Calculated properties

In experiments on bulk ThSe (Fm-3m), the band gap is 0 eV (a metal, no gap).
Q: What does r2SCAN+SOC give for the CsCl-type thorium monoselenide(110) surface (film 20.4 angstroms in thickness)?
A: The calculated band gap is 0.00 eV.

Task: estimate the DFT-PBEsol result for the Sc$_3$AsTe(010) surface in P2$_1$/m, No. 11 (film 5.9 angstroms in thickness).
Answer: work function 3.38 eV

Q: What does HISS give for a sheet of La2GeI2 in R-3m (1 layer)?
A: The calculated band gap is 0.87 eV.

Task: estimate the DFT-r2SCAN result for Hf$_3$Zr$_3$MnSn$_2$ in P31m, No. 157.
Answer: density of states within about 0.4 eV of the Fermi level 0.934 states/eV per atom

Q: What does DFT-PBEsol give for HgGa$_4$P$_4$Se in R3m, No. 160?
A: The bulk modulus is 77 GPa.

Task: estimate the DFT-r2SCAN result for Ga$_{Zn}$ (site 2 of 2) in Sr$_2$AuZn$_3$ in Fmmm, No. 69 (1 out of 18).
Answer: lattice constant a 8.546 Å, lattice constant b 9.023 Å, lattice constant c 15.59 Å, mean distance from the doped site to its 3 nearest neighbours 2.563 Å and change in volume per atom -0.030 %

Task: estimate the DFT-PBEsol result for CoPd$_2$GeSb$_7$ in P1, No. 1.
Answer: volume 22.3 Å³/atom

Task: estimate the DFT-HSE06 result for Ca$_4$Y$_3$ScTe$_8$ in R-3m, No. 166.
Answer: density of states within about 0.4 eV of the Fermi level 0.410 states/eV per atom

Task: estimate the DFT-r2SCAN result for a neutral Au vacancy in a sheet of AuInTe2 (32-atom cell).
Answer: electron affinity 4.56 eV

Task: estimate the HSEsol result for the (10-10) surface of GaAl2As3 in P63mc (10.4 Å film).
Answer: ionization potential 5.67 eV

Task: estimate the DFT-PBEsol result for Ni substituting for Co in Pt2Co2SiGe in P4mm (25% Ni) (remark: doubtful).
Answer: net spin moment of the cell 0.000 μB and largest spin moment on one atom 0.000 μB

Q: What does DFT-HSE06 give for the (110) surface of Sc5ZrRh4 in P4/mmm (9.0 Å film) (remark: doubtful: it includes the strain energy of another functional's geometry)?
A: The surface energy is 1.63 J/m2.

Q: What does DFT-PBEsol give for Sb$_{Te}$ in Cs$_2$TeI$_4$ in I4/mmm, No. 139 (1 out of 4)?
A: The net spin moment of the cell is 1 μB and the largest spin moment on one atom is 0.486 μB.

Task: estimate the DFT-r2SCAN result for Co$_8$BC$_3$ in C2/m, No. 12.
Answer: calculated band gap 0.00 eV

Task: estimate the DFT-HSE06 result for the (110) surface of NbMo8 in I4/mmm (13.3 Å film).
Answer: density of states within about 0.2 eV of the Fermi level 0.538 states/eV per atom

Q: What does DFT-PBEsol give for Mg$_{Si}$ in Co$_2$FeSi in Fm-3m, No. 225 (1 out of 8) (remark: doubtful)?
A: The spin polarisation near the Fermi level is -61.13 %.

Q: What does DFT-PBEsol give for the FrK$_2$NbO$_4$(100) surface in I-42m, No. 121 (film 13.0 angstroms in thickness)?
A: The surface energy is 0.33 J/m2.

Task: estimate the DFT-PBEsol result for the Na$_3$VBr$_6$(100) surface in C2, No. 5 (film 13.4 angstroms in thickness).
Answer: density of states within about 0.2 eV of the Fermi level 0.731 states/eV per atom, spin polarisation near the Fermi level 100 % and largest spin moment on one atom 2.040 μB

Task: estimate the DFT-PBEsol result for FeNi5 in P4/mmm.
Answer: transverse speed of sound in a polycrystal 3.372 km/s and elastic Debye temperature 511.6 K

Experiment gives bulk Y2O3 (Ia-3) a band gap of 5.6 eV (approximate).
Task: estimate the DFT-HSE06 result for the hexagonal yttrium(III) oxide(10-11) surface in P-3m1, No. 164 (film 11.1 angstroms in thickness).
Answer: calculated band gap 1.25 eV

Q: What does BEEF-vdW give for Bi substituting for Sb in Cu3SbSe4 in I-42m (1 in 4)?
A: The density of states within about 0.4 eV of the Fermi level is 0.511 states/eV per atom.

Q: What does DFT-r2SCAN give for Ag$_3$Cu$_3$Pt in Cmcm, No. 63 (remark: doubtful)?
A: The density of states within about 0.4 eV of the Fermi level is 0.283 states/eV per atom.

Task: estimate the DFT-PBEsol result for the PuOsB$_4$(010) surface in Cmmm, No. 65 (film 9.4 angstroms in thickness) (remark: not the ground state).
Answer: magnetic moment 0.70 μB/atom

Q: What does DFT-PBEsol give for the Sr$_5$Mg(10-10) surface in R32, No. 155 (film 4.0 angstroms in thickness)?
A: The density of states within about 0.2 eV of the Fermi level is 1.378 states/eV per atom.

Q: What does HSEsol give for FeNiTe in P-3m1, No. 164?
A: The largest spin moment on one atom is 3.183 μB.

Q: What does DFT-PBEsol give for Zr$_6$RuTeSe in P-6, No. 174?
A: The calculated band gap is 0.00 eV.

Task: estimate the r2SCAN+SOC result for V$_{Ca}^{0}$ (15-fold site) in Ca$_2$GaAl$_2$ in C2/m, No. 12 (30-site supercell, all Δμ = 0 relative to the elemental phases).
Answer: formation energy 2.53 eV

Q: What does DFT-PBEsol give for Pb$_2$AuI$_7$ in P-1, No. 2?
A: The volume is 37.9 Å³/atom.

Q: What does DFT-PBEsol give for C$_{O}$ (site 2 of 3) in CaTi2O4-type ferrosoferric oxide (1 out of 24)?
A: The lattice constant a is 2.732 Å, the lattice constant b is 9.595 Å, the lattice constant c is 9.833 Å, the mean distance from the doped site to its 4 nearest neighbours is 1.898 Å and the change in volume per atom is -1.354 %.

Task: estimate the r2SCAN+D3(BJ)-ATM result for Au$_{Ga}$ in α-gallia (6.25% Au substitution).
Answer: net spin moment of the cell 2 μB and largest spin moment on one atom 0.906 μB

Task: estimate the SCAN+rVV10 result for the KAuCdS$_2$(010) surface in P2/c, No. 13 (film 16.0 angstroms in thickness).
Answer: calculated band gap 2.39 eV

Q: What does r2SCAN+SOC give for the La$_2$YIn$_3$Te$_6$(010) surface in C2/m, No. 12 (film 20.0 angstroms in thickness)?
A: The ionization potential is 3.66 eV.